Computed values

| crystal | space group | case | method | calculated band gap [eV] | measured |
|---|---|---|---|---|---|
| (010) ordered Co2Hf0.5Zr0.5Si2 surface | C2/m | 7.4 Å slab | r2SCAN+rVV10 | 0.00 | - |
| (110) gallium phosphide surface | - | 11.5 Å slab | GGA-PBE | 1.22 | GaP (F-43m): band gap = 2.25 eV (p-type) |